Simulation summary

Crystal & Space group & System & Functional & Remark & Result \\
\hline
Al2Ga4InYN8 & Pm & -2.4% uniaxial strain along [100] & DFT (LDA) & - & hole effective mass (harmonic mean over directions) 0.940 m0 \\
GaIn3Se3S & P3m1 & +0.5% biaxial strain in the (0001) plane & PBE+D3(BJ) & - & hole effective mass (harmonic mean over directions) 0.130 m0; ΔE vs. the undeformed cell 0.338 meV per atom; ⟨σ∥⟩ (tension positive) 0.413 GPa \\
Mg3CdSnSiO8 & R3m & - & vdW-DF2 & doubtful & hole effective mass (harmonic mean over directions) 1.545 m0 \\
Hf2SrBaO6 & Fm-3m & - & DFT (LDA) & - & hole effective mass (harmonic mean over directions) 1.219 m0 \\
ZrGeTe4 & Cmc21 & - & DFT-PBE & - & hole effective mass (harmonic mean over directions) 0.432 m0 \\
Al4ZnCdO8 & F-43m & at 20 GPa & DFT-r2SCAN & doubtful & hole effective mass (harmonic mean over directions) 0.974 m0 \\
ordered Mg0.6Cd0.4O & Immm & +3% biaxial strain in the (001) plane & DFT (LDA) & - & hole effective mass (harmonic mean over directions) 1.657 m0; ΔE vs. the undeformed cell 16.45 meV per atom; ⟨σ∥⟩ (tension positive) 7.949 GPa \\
Sr3ZrTi2O9 & P-3m1 & +0.75% shear strain between [11-20] and [0001] & optB88-vdW & - & hole effective mass (harmonic mean over directions) 1.207 m0 \\
ordered W0.75Mo0.25Se2 & P-6m2 & - & GFN1-xTB (tight binding) & - & hole effective mass (harmonic mean over directions) 0.798 m0 \\
Sn3Pb2C5 & C2 & - & LAK & doubtful: the gap is so narrow that the bands may be inverted & hole effective mass (harmonic mean over directions) 0.058 m0 \\
cubic HfCaO3 & - & - & rev-vdW-DF2 & doubtful & hole effective mass (harmonic mean over directions) 1.240 m0 \\
PbKCO3F & P-6m2 & - & vdW-DF-cx & - & hole effective mass (harmonic mean over directions) 0.722 m0 \\
PdCs2I6 & I4/mmm & -0.5% biaxial strain in the (001) plane & DFT-r2SCAN & - & hole effective mass (harmonic mean over directions) 0.969 m0 \\
ScAl3O6 & Cm & - & DFT-PBEsol & - & hole effective mass (harmonic mean over directions) 2.148 m0 \\
WSSe & - & 2D sheet & DFT-PBEsol & doubtful & hole effective mass (harmonic mean over directions) 0.495 m0 \\
MgGeN2 & P3m1 & - & DFT-PBEsol & doubtful: the gap is so narrow that the bands may be inverted & hole effective mass (harmonic mean over directions) 0.364 m0 \\
Sn2SrCaO6 & Fm-3m & - & DFT-r2SCAN & doubtful & hole effective mass (harmonic mean over directions) 1.030 m0 \\
SnSi4C5 & P3m1 & - & DFT-PBE & - & hole effective mass (harmonic mean over directions) 0.607 m0; Hill-averaged shear modulus GH 150.8 GPa; E_VRH 356.9 GPa; second-order elastic constant C11 409.0 GPa; second-order elastic constant C12 89.81 GPa \\
Zn7S4Se3 & R3m & - & mBJ & - & hole effective mass (harmonic mean over directions) 0.576 m0 \\
LiPF4 & P-43m & - & rSCAN & - & hole effective mass (harmonic mean over directions) 5.657 m0 \\
NiCs2F6 & Fm-3m & - & PW91 & doubtful & hole effective mass (harmonic mean over directions) 6.371 m0 \\
GeSSe & P3m1 & - & r2SCAN+rVV10 & doubtful & hole effective mass (harmonic mean over directions) 0.525 m0 \\
Ga2LiNaSe4 & C2221 & - & DFT-PBEsol & - & hole effective mass (harmonic mean over directions) 0.589 m0 \\
ZnK4Sb2 & C2221 & - & DFT-r2SCAN & doubtful & hole effective mass (harmonic mean over directions) 1.118 m0 \\
Bi2YO4Cl & P4/mmm & +2.25% uniaxial strain along [001] & DFT (LDA) & doubtful & hole effective mass (harmonic mean over directions) 0.896 m0 \\
BaPI & Cc & - & GLLB-SC & - & hole effective mass (harmonic mean over directions) 1.584 m0 \\
HfGeO4 & Cmmm & - & DFT-r2SCAN & - & hole effective mass (harmonic mean over directions) 1.718 m0 \\
InHF2 & P4/mmm & - & DFT-PBEsol & - & hole effective mass (harmonic mean over directions) 0.571 m0 \\
ZnBe3O3Se & Pm & +1.5% uniaxial strain along [100] & DFT-PBEsol & doubtful: the gap is so narrow that the bands may be inverted & hole effective mass (harmonic mean over directions) 0.408 m0 \\
Rb4TiPtBr12 & P-3m1 & - & DFT-PBEsol & doubtful & hole effective mass (harmonic mean over directions) 1.262 m0 \\
TiSi2O6 & C222 & -2.25% biaxial strain in the (100) plane, other dimensions held & DFT-PBEsol & - & hole effective mass (harmonic mean over directions) 2.026 m0; ⟨σ∥⟩ (tension positive) -5.601 GPa \\
β-quartz GeO2 & - & - & SCAN & doubtful & hole effective mass (harmonic mean over directions) 3.409 m0 \\